Within DFT (r2SCAN), SnMn2S6 [P-3m1, no. 164] is found to have a calculated E_gap of 0.17 eV.